Calculated properties

| Formula | Space group | Functional | Result |
|---|---|---|---|
| Y4ZnTe3 | Cmmm | PBEsol with spin–orbit coupling | temperature coefficient of resistance (TCR) at 300 K 0.35 % per K; electrical resistivity at 77 K 8.0 μΩ cm; ρ_wire (8 nm, 300 K, best of three axes) 57 μΩ cm; current-weighted carrier mean free path ℓ (300 K) 8.7 nm; Drude lifetime τD at T = 300 K 18 fs; electronic contribution to the thermal conductivity at 300 K (Wiedemann–Franz law) 17 W/(m·K) |
| B2 CuSc | - | r2SCAN | temperature coefficient of resistance (TCR) at 300 K 0.35 % per K; electrical resistivity at 77 K 4.7 μΩ cm; ρ_wire (8 nm, 300 K, best of three axes) 30 μΩ cm; current-weighted carrier mean free path ℓ (300 K) 4.1 nm; Drude lifetime τD at T = 300 K 6.8 fs; electronic contribution to the thermal conductivity at 300 K (Wiedemann–Franz law) 31 W/(m·K) |
| Zn₁₂Sc | No. 139 | r2SCAN | temperature coefficient of resistance (TCR) at 300 K 0.35 % per K; electrical resistivity at 77 K 2.0 μΩ cm; ρ_wire (8 nm, 300 K, best of three axes) 16 μΩ cm; current-weighted carrier mean free path ℓ (300 K) 15 nm; Drude lifetime τD at T = 300 K 14 fs; electronic contribution to the thermal conductivity at 300 K (Wiedemann–Franz law) 69 W/(m·K) |
| Sn₂ZnLu | No. 129 | PBEsol with spin–orbit coupling | temperature coefficient of resistance (TCR) at 300 K 0.34 % per K; electrical resistivity at 77 K 5.2 μΩ cm; ρ_wire (8 nm, 300 K, best of three axes) 39 μΩ cm; current-weighted carrier mean free path ℓ (300 K) 6.4 nm; Drude lifetime τD at T = 300 K 7.3 fs; electronic contribution to the thermal conductivity at 300 K (Wiedemann–Franz law) 30 W/(m·K) |
| Ta₅Ge₃ | No. 140 | r2SCAN | temperature coefficient of resistance (TCR) at 300 K 0.36 % per K; electrical resistivity at 77 K 5.6 μΩ cm; ρ_wire (8 nm, 300 K, best of three axes) 48 μΩ cm; current-weighted carrier mean free path ℓ (300 K) 5.6 nm; Drude lifetime τD at T = 300 K 9.2 fs; electronic contribution to the thermal conductivity at 300 K (Wiedemann–Franz law) 22 W/(m·K) |
| ZnTi₂N | No. 194 | r2SCAN | temperature coefficient of resistance (TCR) at 300 K 0.38 % per K; electrical resistivity at 77 K 5.3 μΩ cm; ρ_wire (8 nm, 300 K, best of three axes) 41 μΩ cm; current-weighted carrier mean free path ℓ (300 K) 5.3 nm; Drude lifetime τD at T = 300 K 11 fs; electronic contribution to the thermal conductivity at 300 K (Wiedemann–Franz law) 21 W/(m·K) |
| YNiGa | Pnma | r2SCAN | temperature coefficient of resistance (TCR) at 300 K 0.35 % per K; electrical resistivity at 77 K 9.2 μΩ cm; ρ_wire (8 nm, 300 K, best of three axes) 51 μΩ cm; current-weighted carrier mean free path ℓ (300 K) 3.7 nm; Drude lifetime τD at T = 300 K 8.1 fs; electronic contribution to the thermal conductivity at 300 K (Wiedemann–Franz law) 15 W/(m·K) |
| B2 W₀.₅Mo₀.₅ | - | r2SCAN | temperature coefficient of resistance (TCR) at 300 K 0.38 % per K; electrical resistivity at 77 K 0.74 μΩ cm; ρ_wire (8 nm, 300 K, best of three axes) 17 μΩ cm; current-weighted carrier mean free path ℓ (300 K) 14 nm; Drude lifetime τD at T = 300 K 14 fs; electronic contribution to the thermal conductivity at 300 K (Wiedemann–Franz law) 120 W/(m·K) |
| InSc₈S₄ | No. 87 | r2SCAN | temperature coefficient of resistance (TCR) at 300 K 0.37 % per K; electrical resistivity at 77 K 8.0 μΩ cm; ρ_wire (8 nm, 300 K, best of three axes) 45 μΩ cm; current-weighted carrier mean free path ℓ (300 K) 8.4 nm; Drude lifetime τD at T = 300 K 23 fs; electronic contribution to the thermal conductivity at 300 K (Wiedemann–Franz law) 14 W/(m·K) |
| Al₃Hf₄ | No. 191 | r2SCAN | temperature coefficient of resistance (TCR) at 300 K 0.36 % per K; electrical resistivity at 77 K 3.4 μΩ cm; ρ_wire (8 nm, 300 K, best of three axes) 19 μΩ cm; current-weighted carrier mean free path ℓ (300 K) 12 nm; Drude lifetime τD at T = 300 K 19 fs; electronic contribution to the thermal conductivity at 300 K (Wiedemann–Franz law) 35 W/(m·K) |
| La2Mg4RhAg | Amm2 | r2SCAN | temperature coefficient of resistance (TCR) at 300 K 0.35 % per K; electrical resistivity at 77 K 9.5 μΩ cm; ρ_wire (8 nm, 300 K, best of three axes) 42 μΩ cm; current-weighted carrier mean free path ℓ (300 K) 5.1 nm; Drude lifetime τD at T = 300 K 11 fs; electronic contribution to the thermal conductivity at 300 K (Wiedemann–Franz law) 15 W/(m·K) |
| rock-salt YSb | Fm-3m | PBEsol with spin–orbit coupling | temperature coefficient of resistance (TCR) at 300 K 0.36 % per K; electrical resistivity at 77 K 3.1 μΩ cm; current-weighted carrier mean free path ℓ (300 K) 26 nm; Drude lifetime τD at T = 300 K 35 fs; electronic contribution to the thermal conductivity at 300 K (Wiedemann–Franz law) 37 W/(m·K); intraband plasma frequency Ωp 2.7 eV |
| InPtSc | No. 189 | r2SCAN | temperature coefficient of resistance (TCR) at 300 K 0.35 % per K; electrical resistivity at 77 K 9.5 μΩ cm; ρ_wire (8 nm, 300 K, best of three axes) 37 μΩ cm; current-weighted carrier mean free path ℓ (300 K) 3.9 nm; Drude lifetime τD at T = 300 K 6.8 fs; electronic contribution to the thermal conductivity at 300 K (Wiedemann–Franz law) 15 W/(m·K) |
| BiAu₂ | No. 227 | PBEsol with spin–orbit coupling | temperature coefficient of resistance (TCR) at 300 K 0.34 % per K; electrical resistivity at 77 K 11 μΩ cm; ρ_wire (8 nm, 300 K, best of three axes) 69 μΩ cm; current-weighted carrier mean free path ℓ (300 K) 5.7 nm; Drude lifetime τD at T = 300 K 7.3 fs; electronic contribution to the thermal conductivity at 300 K (Wiedemann–Franz law) 16 W/(m·K) |
| Heusler YAu2In | Fm-3m | PBEsol with spin–orbit coupling | temperature coefficient of resistance (TCR) at 300 K 0.34 % per K; electrical resistivity at 77 K 6.2 μΩ cm; ρ_wire (8 nm, 300 K, best of three axes) 39 μΩ cm; current-weighted carrier mean free path ℓ (300 K) 4.8 nm; Drude lifetime τD at T = 300 K 5.0 fs; electronic contribution to the thermal conductivity at 300 K (Wiedemann–Franz law) 28 W/(m·K) |
| AgLaCaSi₃ | No. 69 | r2SCAN | temperature coefficient of resistance (TCR) at 300 K 0.37 % per K; electrical resistivity at 77 K 9.4 μΩ cm; ρ_wire (8 nm, 300 K, best of three axes) 58 μΩ cm; current-weighted carrier mean free path ℓ (300 K) 4.4 nm; Drude lifetime τD at T = 300 K 8.5 fs; electronic contribution to the thermal conductivity at 300 K (Wiedemann–Franz law) 12 W/(m·K) |